First-principles data

Within optB88-vdW, trigonal MoSnSSe₃ in P3m1 is found to have an average DOS within approximately ±0.2 eV of the Fermi level of 0.374 states/eV per atom. hcp Ti (-0.8% uniaxial deformation along [11̄00]) was studied in vdW-DF3-opt2, where its average DOS within approximately ±0.2 eV of the Fermi level equals 1.142 states/eV per atom, its average electron speed at the Fermi level equals 2.677 10⁵ m/s, its E_strained − E_unstrained equals 0.530 meV atom⁻¹ and its applied uniaxial stress (σ > 0 for tension) equals -1.111 GPa. trigonal Ti₂S in P3̄m1 (lattice parameters set to Hf₂S values) was studied in LDA, where its average DOS within approximately ±0.2 eV of the Fermi level equals 0.707 states/eV per atom and its average electron speed at the Fermi level equals 1.964 10⁵ m/s. Within LDA, hexagonal Sc₃ZnO in P6₃/m is found to have an average DOS within approximately ±0.2 eV of the Fermi level of 1.043 states/eV per atom. orthorhombic Pt₂Ni₂CuRu₃ in Fmmm ((001) biaxial strain, ε = -1%) was studied in HSE06, where its average DOS within approximately ±0.2 eV of the Fermi level equals 0.709 states/eV per atom, its E_strained − E_unstrained equals 2.840 meV atom⁻¹ and its average in-plane normal stress (+ tensile, − compressive) equals -3.856 GPa. Within vdW-DF-cx, trigonal TiV₃C₂P₂ in P3m1 is found to have an average DOS within approximately ±0.2 eV of the Fermi level of 0.364 states/eV per atom. trigonal Cu₂InSb₂ in P3̄m1 was studied in PBEsol, where its average DOS within approximately ±0.2 eV of the Fermi level equals 0.373 states/eV per atom, its Voigt–Reuss–Hill shear modulus equals 22.16 GPa, its Hill Young's modulus E_H equals 59.53 GPa, its elastic constant C11 equals 88.01 GPa, its elastic constant C12 equals 59.72 GPa and its elastic constant C13 equals 43.19 GPa. tetragonal ZnRuAs in P4/nmm was studied in HSEsol, where its average DOS within approximately ±0.2 eV of the Fermi level equals 0.325 states/eV per atom, its Voigt–Reuss–Hill shear modulus equals 75.80 GPa, its Hill Young's modulus E_H equals 196.0 GPa, its elastic constant C11 equals 276.8 GPa, its elastic constant C12 equals 100.7 GPa and its elastic constant C13 equals 93.74 GPa. FeB-type HfSi in Pnma (at 7.5 GPa) was studied in r2SCAN-L, where its average DOS within approximately ±0.2 eV of the Fermi level equals 0.211 states/eV per atom. Within PBEsol, monoclinic ordered Ge₀.₂₅Si₀.₇₅ in Cc (+3% uniaxial deformation along [100]) is found to have an average DOS within approximately ±0.2 eV of the Fermi level of 0.153 states/eV per atom, an E_strained − E_unstrained of 6.829 meV atom⁻¹ and an applied uniaxial stress (σ > 0 for tension) of 3.932 GPa. Within AM05, rhombohedral CaNiCu₂ in R3m is found to have an average DOS within approximately ±0.2 eV of the Fermi level of 0.451 states/eV per atom and an average electron speed at the Fermi level of 5.570 10⁵ m/s. Within MS-PBEl, Te in Pm-3m (at 1.5 GPa) is found to have an average DOS within approximately ±0.2 eV of the Fermi level of 0.533 states/eV per atom, an average electron speed at the Fermi level of 16.41 10⁵ m/s, a Drude plasma energy ħω_p averaged over directions of 11.15 eV and a directionally averaged resistivity–mean free path product of 6.506 10⁻¹⁶ Ω m².